Simulation summary

anatase-type TiO2 containing 1 interstitial H and 1 Ti-site Y for every 8 formula units (relaxed to zero stress, lowest-energy configuration sampled, SG P1) was studied in r2SCAN+rVV10 (remark: not checked against measurements), where its smallest of the lattice parameters a, b and c equals 3.770 Å, its intermediate unit-cell length equals 3.806 Å, its largest lattice constant equals 10.080 Å, its volume per f.u. equals 36.15 Å³ and its maximum ionic displacement relative to the ideal sites equals 0.79 Å.

Within transition-state theory on r2SCAN+rVV10, the reaction [C4H9O3P]H* + Hf(OtBu)4 → [C4H9O3P]Hf(OtBu)3* + tBuOH (Hf(OtBu)4 = tetrakis(tert-butoxo)hafnium) at a full inhibitor layer of butylphosphonic acid (bound by BuPO3H2 → PC4H10O3* + ½ H2; 5.4 per nm²), less one molecule per cell, on bare copper(111) (surface cell area 1.48 nm², p = 10 Pa) (remark: not checked against measurements; a chelated product may be lower; a higher saddle may lie on the way; a product has no bond to the surface, and might desorb; an unconfirmed saddle; the reference layer relaxed to a lower form; the separated products may be too high; with estimated vibrations) is found to have a log₁₀ of the net reaction rate per surface site (s⁻¹) at 150 °C, side reactions ignored of -30.2, a log₁₀ of the net reaction rate per surface site (s⁻¹) at 250 °C, side reactions ignored of -25.3 and a log₁₀ of the net reaction rate per surface site (s⁻¹) at 350 °C, side reactions ignored of -21.9.

Within scalar-relativistic PBE0, an isolated pair of neutral Li and Sb atoms (lowest electronic state found, relative to the separate atoms) (remark: not checked against measurements) is found to have an energy relative to the separated atoms at R = 0.35 Å of 893.4 eV, an energy relative to the separated atoms at R = 0.4 Å of 636.9 eV, an energy relative to the separated atoms at R = 0.45 Å of 470.2 eV, an energy relative to the separated atoms at R = 0.5 Å of 357.5 eV, an energy relative to the separated atoms at R = 0.6 Å of 217.1 eV and an energy relative to the separated atoms at R = 0.7 Å of 133.9 eV.

a 5-layer stack of WS2 in AbA BaB CbC BcB CbC stacking (stacking listed bottom to top, anions in uppercase) was studied in r2SCAN+rVV10, where its fixed lattice constant (a = a_monolayer) equals 3.173 Å.

dissociative electron ionisation of isolated AlF3(CO) (products: AlF3, CO⁺, 2 e⁻) was studied in B2GP-PLYP-D3(BJ)//ωB97X-D3(BJ) (remark: not checked against measurements), where its thermochemical reaction threshold ΔE(0 K) equals 14.63 eV.

An O atom (bonded to 1 In and 2 Ga; 3.94 Å from the defect) at interstitial H (charge -1; as H on metal; nearest metals In at 1.7 Å, Ga at 1.9 Å, Zn at 2.9 Å, Ga at 3.0 Å and Ga at 3.2 Å) in a-In–Ga–Zn–O with cation ratio In:Ga:Zn = 3:1:2 was studied in r2SCAN (remark: such values missed their lab check; a learned potential made the glass; usually not the lowest form at this charge), where its ¹⁷O quadrupolar coupling constant C_Q equals 4.76 MHz and its asymmetry parameter η of the electric field gradient tensor equals 0.14.

the 180° domain wall on (010) in polar orthorhombic (Pca21) HfO2 (with the tetragonal pattern reversed and the polar layers shifted by half a cell, strained across the polar axis by 0% along a and -3% along b) was studied in LDA on r2SCAN+rVV10 geometries (remark: not checked against measurements; a lower form on the path isn't counted), where its areal energy density of the domain wall equals 354 mJ/m² and its energy barrier for collective wall migration by one step (O remains in its cation tetrahedron) equals 612.9 mJ/m².

the gas-phase reaction Al(N(CH3)2)Cl2 → AlCl2 + N(CH3)2 was studied in PBE0-D3(BJ) (remark: not checked against measurements), where its reaction enthalpy at 298 K equals 368.1 kJ mol⁻¹ and its entropy change of the reaction at 298 K and 1 bar equals 190 J/(mol K).

The reaction Sc(HCOO)3* + 3 H* (on O) → Sc vacancy holding 3 H + Sc(HCOO)3(g) at a top Sc atom (originally bonded to 5 O) on bare bixbyite-type Sc2O3(111) (in-plane supercell area: 1.67 nm2) was studied in HSE06-D3(BJ)//r2SCAN+rVV10 (remark: not checked against measurements; a state may be metastable; the last uptake includes an O atom's return to its site), where its energy required for desorption of the etch product equals 5.17 eV.

the reaction SiI3N(CH3)2* → N(CH3)2* + SiI3* on Si-terminated Mo3Si(110) was studied in r2SCAN+rVV10//rev-vdW-DF2 (remark: the same calculation in rev-vdW-DF2 missed its lab check; an adsorbate has partly split), where its barrier height from the adsorbed reactant to the transition state equals 0.40 eV.

Within HSE06 ΔSCF on r2SCAN geometries, the N-N pair (N_O–N_O) in zircon-type hafnium(IV) silicate (charge 0, atom: N with 1 N at 1.53 Å, 1 Si at 1.69 Å and 1 Hf at 2.06 Å, part of the defect) (remark: such values missed their lab check) is found to have a N 1s BE shift referenced to the nitrogen-on-oxygen defect with charge -1 of 2.53 eV.

Within HSE06 on r2SCAN+rVV10 geometries, rock salt Ga0.75Sc0.25N with compensating vacancies on 2.08% of the cation sites and compensating vacancies on 2.08% of the N sites (relaxed lattice parameters and positions (zero stress), one Ga35Sc12N47 SQS, no configurational averaging) (remark: the same calculation in r2SCAN+rVV10 missed its lab check) is found to have a relative energy with respect to the wurtzite phase of 449.3 meV per formula unit.